DFT results

When a film of cubic Rb2PbCl6(111) on cubic Cs2SnCl6(111) is calculated with r2SCAN+rVV10, the work of separation W_sep is 0.309 J/m², the shortest distance across the interface is 3.60 angstrom and the interface dipole is 0.318 eV.

We ran HSE06 with spin–orbit coupling on the interface of Al0.125Ga0.875As0.5625Sb0.4375 with InxGa1−xAs (x = 0.875), coherently strained to (001)-oriented InP and found that its conduction band step from Al0.125Ga0.875As0.5625Sb0.4375 to In0.875Ga0.125As is -0.663 eV, its valence band step from In0.875Ga0.125As to Al0.125Ga0.875As0.5625Sb0.4375 is 0.189 eV, its theoretical band gap E_g of Al0.125Ga0.875As0.5625Sb0.4375 is 0.843 eV and its theoretical band gap E_g of In0.875Ga0.125As is 0.369 eV.

When orthorhombic AlTaO4(010)/monoclinic BiO2(001) is calculated with r2SCAN+rVV10 with HSE06 band edges, the valence band step from BiO2 to AlTaO4 is 0.0233 eV and the conduction band step from BiO2 to AlTaO4 is 2.70 eV.

We ran HSE06 with spin–orbit coupling on the interface of In0.375Ga0.625As0.8125Sb0.1875 with Al0.75Ga0.25As0.3125Sb0.6875, coherently strained to (001)-oriented InP and found that its conduction band step from In0.375Ga0.625As0.8125Sb0.1875 to Al0.75Ga0.25As0.3125Sb0.6875 is 0.866 eV, its valence band step from Al0.75Ga0.25As0.3125Sb0.6875 to In0.375Ga0.625As0.8125Sb0.1875 is -0.0789 eV, its theoretical band gap E_g of In0.375Ga0.625As0.8125Sb0.1875 is 0.505 eV and its theoretical band gap E_g of Al0.75Ga0.25As0.3125Sb0.6875 is 1.29 eV.